DFT results

1. Mg3Ag4Al2 (C2/m, No. 12): DFT-r2SCAN resistivity times mean free path along worst axis 15.2 ×10⁻¹⁶ Ω m²
2. KMnPaO5 (C2/c): r2SCAN+U net magnetic moment 0.38 μB per atom
3. BaAu2 (I4_1/amd, No. 141): DFT-HSE06 calculated band gap 0.00 eV
4. CsAgCu2Se2 (C2/m, No. 12): r2SCAN + spin-orbit coupling valence spin splitting 0.00 meV, valence spin splitting coefficient α 0.00 eV Å, conduction spin splitting 0.00 meV, conduction spin splitting coefficient α 0.00 eV Å
5. Ag2SeCl (P2_1/c, No. 14): DFT-r2SCAN electron density of states mass 2.1 m_e, effective density of conduction states at 300 K 7.9e+19 per cm³, distance to the next conduction band 0.21 eV, hole mass 1.0 m_e, hole density of states mass 2.0 m_e, effective density of valence states at 300 K 7.3e+19 per cm³
6. ZrTi2Ni (Cmcm): DFT-r2SCAN permittivity at 633 nm (ε1) -0.82, permittivity at 633 nm (ε2) 28
7. CuCrF6 (R-3): r2SCAN+U effective density of valence states at 300 K 3.4e+20 per cm³, distance to the next valence band of its spin 0.00 eV, distance to the valence top of the other spin 1.45 eV
8. La2Ir3AlSi4 (P-4m2, No. 115): DFT-r2SCAN resistivity times mean free path along worst axis 37.0 ×10⁻¹⁶ Ω m²